We ran r²SCAN on H-decorated O vacancy near the interface of amorphous Al₂O₃ on amorphous InGaZn₄O₇ (depth in a-Al₂O₃ = 0.1 Å, relative to interface 1) (remark: one site in one model; a nearby site is lower; a lower state of another sort isn't counted; a lower structure may be missing; the passivant doesn't stay bonded at the defect; includes a wider rearrangement of the stack; not checked against measurements) and found that its H binding energy relative to interstitial H 4.5 Å into a-Al₂O₃, positive if bound, E_F at the VBM of a-InGaZn₄O₇ is -0.97 eV and its binding energy versus interstitial H 4.5 Å into amorphous Al₂O₃, positive if bound, E_F at the center of the a-InGaZn₄O₇ band gap is -0.97 eV.